tetragonal Bi4Ti3O12: calculated and measured properties

Lattice constant a. Calculations give 3.808 Å with r2SCAN+D3(BJ) and 3.817 Å with DFT (r2SCAN). Experiment gives 3.866 Å (Aurivillius, I4/mmm).

Density. Calculations give 8.246 g/cm³ with r2SCAN+D3(BJ), 8.18 g/cm³ with DFT (r2SCAN), 8.27 g/cm³ with r2SCAN+rVV10 and 8.24 g/cm³ with hybrid DFT (HSE06). Measurements give 7.96 g/cm³ (tetragonal).